Q: What does ωB97M-V//ωB97X-D3(BJ) give for gaseous MoO(acac)⁻ (singlet, anion of: (acetylacetonato)oxomolybdenum) (remark: the triplet is spin-contaminated, so the true gap may differ much; spin-contaminated)?
A: The triplet energy relative to the singlet (without ZPE) is 0.15 eV.